Simulation summary

formula & system & functional & remark & result \\
\hline
reaction of [MoO$_{3}$(C$_{2}$H$_{4}$NO$_{2}$)(OH)]²⁻ with C$_{2}$H$_{5}$NO$_{2}$ in water to give [MoO$_{3}$(C$_{2}$H$_{4}$NO$_{2}$)$_{2}$]²⁻ and H$_{2}$O & ligand, in any protonation state: glycinate & r2SCAN-D4/SMD//B3LYP-D4 with 12 explicit outer waters & not checked against measurements, and ωB97M-V/SMD's mean absolute error on binding constants is 1.8 log units & common logarithm of the reaction equilibrium constant at 25 °C 4.7 \\
complexation of aqueous Hf(OH)$_{4}$(H$_{2}$O)$_{2}$ by C$_{6}$H$_{8}$O$_{7}$ to form Hf(C$_{6}$H$_{5}$O$_{7}$)(OH)(H$_{2}$O)$_{3}$ plus 2 H$_{2}$O & ligand, in any protonation state: citrate & ωB97M-V/C-PCM//B3LYP-D4 with no outer waters & not checked against measurements, and ωB97M-V/SMD's mean absolute error on binding constants is 8.1 log units & common logarithm of the reaction equilibrium constant at 25 °C 10.3 \\
reaction [GeF$_{3}$(OH)(H$_{2}$O)$_{2}$] + HF ⇌ [GeF$_{4}$(H$_{2}$O)$_{2}$] + H$_{2}$O in aqueous solution & - & DLPNO-CCSD(T)/CBS//B3LYP-D4 plus ωB97M-V/SMD solvation with no outer waters & not checked against measurements, and ωB97M-V/SMD's mean absolute error on binding constants is 8.1 log units & common logarithm of the reaction equilibrium constant at 25 °C 5.7 \\
[MoO$_{3}$(OH)]⁻ + H$_{2}$O$_{2}$ = [MoO$_{2}$(O$_{2}$)(OH)]⁻ + H$_{2}$O (aqueous) & ligand, in any protonation state: peroxide & PBE0-D3(BJ)/SMD//B3LYP-D4 with no outer waters & not checked against measurements, and ωB97M-V/SMD's mean absolute error on binding constants is 8.1 log units & common logarithm of the reaction equilibrium constant at 25 °C 3.9 \\
[VO$_{2}$(OH)$_{2}$]⁻ + C$_{6}$H$_{6}$O$_{2}$ = [VO$_{2}$(C$_{6}$H$_{5}$O$_{2}$)(OH)]⁻ + H$_{2}$O (aqueous) & ligand, in any protonation state: catecholate & r2SCAN-D4/SMD//B3LYP-D4 with no outer waters & not checked against measurements, and ωB97M-V/SMD's mean absolute error on binding constants is 8.1 log units & common logarithm of the reaction equilibrium constant at 25 °C 0.6 \\
reaction [B(OH)$_{3}$] + C$_{2}$H$_{2}$O$_{4}$ ⇌ [B(C$_{2}$O$_{4}$)(OH)(H$_{2}$O)] + H$_{2}$O in aqueous solution & ligand, in any protonation state: oxalate & r2SCAN-D4/SMD//B3LYP-D4 with no outer waters & not checked against measurements, and ωB97M-V/SMD's mean absolute error on binding constants is 8.1 log units & common logarithm of the reaction equilibrium constant at 25 °C -5.0 \\
complexation of aqueous Ti(OH)$_{4}$(H$_{2}$O)$_{2}$ by C$_{10}$H$_{16}$N$_{2}$O$_{8}$ to form Ti(C$_{10}$H$_{12}$N$_{2}$O$_{8}$)(H$_{2}$O) plus 5 H$_{2}$O & ligand, in any protonation state: ethylenediaminetetraacetate & ωB97M-V/SMD//B3LYP-D4 with no outer waters & not checked against measurements, and ωB97M-V/SMD's mean absolute error on binding constants is 8.1 log units & common logarithm of the reaction equilibrium constant at 25 °C 27.6; Δ$_{r}$G° at 25 °C -157.6 kJ mol⁻¹ \\
1:1 reaction of aqueous [MoO$_{4}$]²⁻ with dissolved C$_{9}$H$_{7}$NO yielding [MoO$_{3}$(C$_{9}$H$_{6}$NO)(OH)]²⁻ & ligand, in any protonation state: 8-hydroxyquinolinate & PBE0-D3(BJ)/SMD//B3LYP-D4 with no outer waters & not checked against measurements, and ωB97M-V/SMD's mean absolute error on binding constants is 8.1 log units & common logarithm of the reaction equilibrium constant at 25 °C -7.3 \\
reaction [Zr(C$_{3}$H$_{2}$O$_{4}$)(OH)$_{2}$(H$_{2}$O)$_{3}$] + C$_{3}$H$_{4}$O$_{4}$ ⇌ [Zr(C$_{3}$H$_{2}$O$_{4}$)$_{2}$(H$_{2}$O)$_{4}$] + H$_{2}$O in aqueous solution & ligand, in any protonation state: malonate & r2SCAN-D4/SMD//B3LYP-D4 with no outer waters & not checked against measurements, and ωB97M-V/SMD's mean absolute error on binding constants is 8.1 log units & common logarithm of the reaction equilibrium constant at 25 °C 5.0 \\
[Zr(OH)$_{2}$(H$_{2}$O)$_{6}$]²⁺ + H$_{2}$O$_{2}$ = [Zr(O$_{2}$)(H$_{2}$O)$_{6}$]²⁺ + 2 H$_{2}$O (aqueous) & ligand, in any protonation state: peroxide & LC-ωPBE-D3(BJ)/SMD//B3LYP-D4 with no outer waters & not checked against measurements, and ωB97M-V/SMD's mean absolute error on binding constants is 8.1 log units & common logarithm of the reaction equilibrium constant at 25 °C 6.1 \\
the aqueous equilibrium [SbF(OH)2(H2O)] + HF ⇌ [SbF2(OH)(H2O)2] & - & r2SCAN-D4/SMD//B3LYP-D4 with 12 explicit outer waters & not checked against measurements, and ωB97M-V/SMD's mean absolute error on binding constants is 1.8 log units; a structure keeps a stray imaginary mode & common logarithm of the reaction equilibrium constant at 25 °C 2.2 \\
reaction [WO$_{2}$(OH)$_{2}$(H$_{2}$O)$_{2}$] + C$_{2}$H$_{4}$O$_{2}$ ⇌ [WO$_{2}$(C$_{2}$H$_{4}$O$_{2}$)(OH)$_{2}$(H$_{2}$O)] + H$_{2}$O in aqueous solution & ligand, in any protonation state: acetate & ωB97M-V/SMD//B3LYP-D4 with no outer waters & not checked against measurements, and ωB97M-V/SMD's mean absolute error on binding constants is 8.1 log units & common logarithm of the reaction equilibrium constant at 25 °C -0.1; Δ$_{r}$G° at 25 °C 0.4 kJ mol⁻¹ \\
reaction of [WO$_{4}$]²⁻ with C$_{6}$H$_{8}$O$_{7}$ in water to give [WO$_{2}$(C$_{6}$H$_{5}$O$_{7}$)(OH)]²⁻ and H$_{2}$O & ligand, in any protonation state: citrate & r2SCAN-D4/SMD//B3LYP-D4 with 12 explicit outer waters & not checked against measurements, and ωB97M-V/SMD's mean absolute error on binding constants is 1.8 log units & common logarithm of the reaction equilibrium constant at 25 °C 7.6 \\
aqueous equilibrium [Ge(OH)5]⁻ + C6H8O7 ⇌ [Ge(C6H5O7)(OH)2(H2O)]⁻ + 2 H2O & ligand, in any protonation state: citrate & PBE0-D3(BJ)/SMD//B3LYP-D4 with no outer waters & not checked against measurements, and ωB97M-V/SMD's mean absolute error on binding constants is 8.1 log units & common logarithm of the reaction equilibrium constant at 25 °C 13.2 \\
reaction [TiF(OH)$_{3}$(H$_{2}$O)$_{2}$] + HF ⇌ [TiF$_{2}$(OH)$_{2}$(H$_{2}$O)$_{2}$] + H$_{2}$O in aqueous solution & - & ωB97M-V/SMD//B3LYP-D4 with 12 explicit outer waters & not checked against measurements, and ωB97M-V/SMD's mean absolute error on binding constants is 1.8 log units & common logarithm of the reaction equilibrium constant at 25 °C 8.5; Δ$_{r}$G° at 25 °C -48.8 kJ mol⁻¹ \\
reaction [Ge(OH)$_{4}$] + H$_{3}$PO$_{4}$ ⇌ [Ge(H$_{2}$PO$_{4}$)(OH)$_{3}$(H$_{2}$O)] in aqueous solution & ligand, in any protonation state: phosphate & ωB97M-V/SMD//B3LYP-D4 with 12 explicit outer waters plus a DLPNO-CCSD(T) correction found without them & not checked against measurements, and ωB97M-V/SMD's mean absolute error on binding constants is 1.8 log units & common logarithm of the reaction equilibrium constant at 25 °C -1.5 \\
ligand exchange [Si(C$_{2}$O$_{4}$)(OH)$_{4}$]²⁻ + C$_{2}$H$_{2}$O$_{4}$ → [Si(C$_{2}$O$_{4}$)$_{2}$(OH)$_{2}$]²⁻ + 2 H$_{2}$O in water & ligand, in any protonation state: oxalate & LC-ωPBE-D3(BJ)/SMD//B3LYP-D4 with no outer waters & not checked against measurements, and ωB97M-V/SMD's mean absolute error on binding constants is 8.1 log units & common logarithm of the reaction equilibrium constant at 25 °C 19.8 \\
[Ge(OH)$_{5}$]⁻ + C$_{2}$H$_{2}$O$_{4}$ = [Ge(C$_{2}$O$_{4}$)(OH)$_{3}$(H$_{2}$O)]⁻ + H$_{2}$O (aqueous) & ligand, in any protonation state: oxalate & PBE0-D3(BJ)/SMD//B3LYP-D4 with no outer waters & not checked against measurements, and ωB97M-V/SMD's mean absolute error on binding constants is 8.1 log units & common logarithm of the reaction equilibrium constant at 25 °C 12.0 \\
the aqueous equilibrium [WO4]²⁻ + HF ⇌ [WO3F(OH)]²⁻ & - & ωB97M-V/C-PCM//B3LYP-D4 with no outer waters & not checked against measurements, and ωB97M-V/SMD's mean absolute error on binding constants is 8.1 log units & common logarithm of the reaction equilibrium constant at 25 °C 6.2 \\
1:1 reaction of aqueous [TiO(OH)$_{4}$]²⁻ with dissolved C$_{2}$H$_{5}$NO$_{2}$ yielding [TiO(C$_{2}$H$_{4}$NO$_{2}$)(OH)$_{3}$(H$_{2}$O)]²⁻ & ligand, in any protonation state: glycinate & ωB97M-V/SMD//B3LYP-D4 with 12 explicit outer waters plus a DLPNO-CCSD(T) correction found without them & not checked against measurements, and ωB97M-V/SMD's mean absolute error on binding constants is 1.8 log units & common logarithm of the reaction equilibrium constant at 25 °C 1.6 \\
the aqueous equilibrium [TiF5(OH)]²⁻ + HF ⇌ [TiF6]²⁻ + H2O & - & PBE0-D3(BJ)/SMD//B3LYP-D4 with no outer waters & not checked against measurements, and ωB97M-V/SMD's mean absolute error on binding constants is 8.1 log units & common logarithm of the reaction equilibrium constant at 25 °C 11.0 \\
the aqueous equilibrium [GeF2(OH)3]⁻ + HF ⇌ [GeF3(OH)2]⁻ + H2O & - & LC-ωPBE-D3(BJ)/SMD//B3LYP-D4 with no outer waters & not checked against measurements, and ωB97M-V/SMD's mean absolute error on binding constants is 8.1 log units & common logarithm of the reaction equilibrium constant at 25 °C 5.7 \\
[SbF$_{3}$(OH)$_{3}$]⁻ + HF = [SbF$_{4}$(OH)$_{2}$]⁻ + H$_{2}$O (aqueous) & - & ωB97M-V/C-PCM//B3LYP-D4 with no outer waters & not checked against measurements, and ωB97M-V/SMD's mean absolute error on binding constants is 8.1 log units & common logarithm of the reaction equilibrium constant at 25 °C 5.8 \\
reaction [Si(H$_{3}$SiO$_{4}$)(OH)$_{3}$] + H$_{4}$SiO$_{4}$ ⇌ [Si(H$_{3}$SiO$_{4}$)$_{2}$(OH)$_{2}$] + H$_{2}$O in aqueous solution & ligand, in any protonation state: silicate & ωB97M-V/SMD//B3LYP-D4 with 12 explicit outer waters plus a DLPNO-CCSD(T) correction found without them & not checked against measurements, and ωB97M-V/SMD's mean absolute error on binding constants is 1.8 log units; a structure keeps a stray imaginary mode & common logarithm of the reaction equilibrium constant at 25 °C 0.9 \\
aqueous equilibrium [MoO3(OH)]⁻ + H3PO4 + H2O ⇌ [MoO2(HPO4)(OH)(H2O)2]⁻ & ligand, in any protonation state: phosphate & ωB97M-V/SMD//B3LYP-D4 with 12 explicit outer waters plus a DLPNO-CCSD(T) correction found without them & not checked against measurements, and ωB97M-V/SMD's mean absolute error on binding constants is 1.8 log units & common logarithm of the reaction equilibrium constant at 25 °C 1.4 \\
addition of H⁺ and HSO4⁻ to [NbO(OH)3(H2O)2](aq) with loss of H2O to produce [Nb(SO4)(OH)3(H2O)2](aq) & ligand, in any protonation state: sulfate & r2SCAN-D4/SMD//B3LYP-D4 with 12 explicit outer waters & not checked against measurements, and ωB97M-V/SMD's mean absolute error on binding constants is 1.8 log units & common logarithm of the reaction equilibrium constant at 25 °C 3.7 \\
reaction [Hf(OH)$_{4}$(H$_{2}$O)$_{2}$] + HCO$_{3}$⁻ + H⁺ ⇌ [Hf(CO$_{3}$)(OH)$_{2}$(H$_{2}$O)$_{3}$] + H$_{2}$O in aqueous solution & ligand, in any protonation state: carbonate & r2SCAN-D4/SMD//B3LYP-D4 with 12 explicit outer waters & not checked against measurements, and ωB97M-V/SMD's mean absolute error on binding constants is 1.8 log units & common logarithm of the reaction equilibrium constant at 25 °C 9.1 \\
the aqueous equilibrium [HfCl(OH)5]²⁻ + Cl⁻ + H⁺ ⇌ [HfCl2(OH)4]²⁻ + H2O & - & r2SCAN-D4/SMD//B3LYP-D4 with no outer waters and a literature proton hydration energy & not checked against measurements, and ωB97M-V/SMD's mean absolute error on binding constants is 8.1 log units & common logarithm of the reaction equilibrium constant at 25 °C 13.7 \\
reaction [Ge(OH)$_{4}$] + H$_{2}$O$_{2}$ ⇌ [Ge(HO$_{2}$)(OH)$_{3}$(H$_{2}$O)] in aqueous solution & ligand, in any protonation state: peroxide & ωB97M-V/SMD//B3LYP-D4 with 12 explicit outer waters plus a DLPNO-CCSD(T) correction found without them & not checked against measurements, and ωB97M-V/SMD's mean absolute error on binding constants is 1.8 log units & common logarithm of the reaction equilibrium constant at 25 °C -2.8 \\
reaction [WO(O$_{2}$)$_{2}$(H$_{2}$O)$_{2}$] + H$_{2}$O$_{2}$ ⇌ [WO(HO$_{2}$)(H$_{2}$O$_{2}$)(O$_{2}$)(OH)] + H$_{2}$O in aqueous solution & ligand, in any protonation state: peroxide & r2SCAN-D4/SMD//B3LYP-D4 with no outer waters & not checked against measurements, and ωB97M-V/SMD's mean absolute error on binding constants is 8.1 log units & common logarithm of the reaction equilibrium constant at 25 °C -5.0 \\
aqueous complexation equilibrium VO$_{2}$Cl(OH)⁻ + H⁺ + Cl⁻ = VO$_{2}$Cl$_{2}$⁻ + H$_{2}$O & - & ωB97M-V/SMD//B3LYP-D4 with 12 explicit outer waters & not checked against measurements, and ωB97M-V/SMD's mean absolute error on binding constants is 1.8 log units & common logarithm of the reaction equilibrium constant at 25 °C -4.4; Δ$_{r}$G° at 25 °C 25.1 kJ mol⁻¹ \\
reaction [MoOF$_{4}$(HF)] + HF ⇌ [MoF$_{6}$(H$_{2}$O)] in aqueous solution & - & ωB97M-V/SMD//B3LYP-D4 with no outer waters & not checked against measurements, and ωB97M-V/SMD's mean absolute error on binding constants is 8.1 log units & common logarithm of the reaction equilibrium constant at 25 °C -17.8; Δ$_{r}$G° at 25 °C 101.8 kJ mol⁻¹ \\